compound, space group, case, functional, remark, result
trigonal BaMg2P2, "P-3m1, no. 164", -, optB88-vdW, doubtful: the cell isn't fully relaxed, direction-averaged hole mass m_h (harmonic mean) 0.361 m_e
monoclinic GeSi2, "Cm, no. 8", -, PBE, -, direction-averaged hole mass m_h (harmonic mean) 0.185 m_e
monoclinic ZrHfSiO6, "P2, no. 3", uniaxial strain ∥ [010]: +3%, LDA, doubtful, direction-averaged hole mass m_h (harmonic mean) 2.323 m_e
trigonal AlBN2, "P3m1, no. 156", "uniaxially strained by -3% along [11-20], zero transverse strain", PBEsol, -, "direction-averaged hole mass m_h (harmonic mean) 0.863 m_e; elastic strain energy 11.62 meV atom⁻¹; σ (uniaxial, tension positive) -14.63 GPa"
NbMo2ReS8, -, "2D slab, biaxially strained in plane by +3%", PBE, -, direction-averaged hole mass m_h (harmonic mean) 3.490 m_e; elastic strain energy 25.44 meV atom⁻¹; average in-plane stress (tensile positive) 4.317 N/m
monoclinic NaInI2O6, "Pc, no. 7", -, PBE+rVV10L, doubtful: the cell's symmetry or starting geometry may have kept it from a lower structure, direction-averaged hole mass m_h (harmonic mean) 1.104 m_e
rhombohedral Sc2O3, "R3m, no. 160", uniaxial strain ∥ [11-20]: -2.4%, PBE, -, "direction-averaged hole mass m_h (harmonic mean) 0.965 m_e; elastic strain energy 3.226 meV atom⁻¹; σ (uniaxial, tension positive) -3.353 GPa"
MgSnO3, P4mm, on the lattice of MgGeO3, vdW-DF, doubtful, direction-averaged hole mass m_h (harmonic mean) 1.191 m_e